Computed values

According to r²SCAN, SnSO5 (space group C2/c) has a calculated bandgap of 3.7 eV.
According to PBEsol, the (110) face of orthorhombic AlCuNi2 (space group Pmmm) (10.3 Å film) has a calculated bandgap of 0.0 eV.